r2SCAN+rVV10 predicts that monoclinic HfSe$_3$ in P2$_1$/m has an energy cost of exfoliation per unit area (ΔE$_{exf}$) of 21.0 meV Å⁻².

HSE06+D3 gives triclinic Sb$_2$OS$_2$ in P$\bar{1}$ a calculated band gap of 1.8 eV.

r2SCAN+rVV10 gives rhombohedral Hg$_2$TeSe(02$\bar{2}$1) surface in R3m a surface energy per unit area of 0.3 J m-2.

r2SCAN predicts that rhombohedral LaGd$_2$Ni$_9$ in R$\bar{3}$m has an average energy of a set of vacancies of 0.74 eV.

the study of a defect (r2SCAN, against HSE06's band edges) gives beryllium at an interstitial site (Be$_\text{i}$) in monoclinic Cu$_2$HgSiTe$_2$S$_2$ in C2 a defect formation energy at mid-gap under the most favorable growth conditions of 2.55 eV and a formation energy of the interstitial with the Fermi level at midgap, referenced to the pure element of 0.99 eV.

r2SCAN gives tetragonal Sc$_5$CN$_4$(310) surface in I4/m a surface energy per unit area of 1.3 J m-2.

r2SCAN predicts that trigonal Mg$_2$ZrRh$_3$ in P$\bar{3}$m1 (remark: 58% if the elements aren't told apart) has a largest {hkl} Wulff area fraction of 30 %.

the study of doping limits (r2SCAN+rVV10, against HSE06's band edges) predicts that tetragonal In$_2$GeTe in I$\bar{4}$2d has an n-type Fermi-level limit below E$_C$ of -0.40 eV, a p-type Fermi-level pinning energy above the valence-band maximum of 0.15 eV and a lower of the n-type and p-type doping limits of -0.40 eV.